Calculated properties

With r2SCAN+D3(BJ), we obtain for B3N2As [Fmm2] an E_f of -0.4 eV/atom. With MACE-MPA-0 (machine-learned potential), we obtain for Sb2SeO6 [Ccce, No. 68] an E_f of -1.1 eV/atom. With LDA, we obtain for Fe2In3 [P-3m1, No. 164] an E_f of 0.1 eV/atom. Calculations on ScTaZn4 [P63mc, No. 186] with HSE06 yield an E_f of -0.1 eV/atom.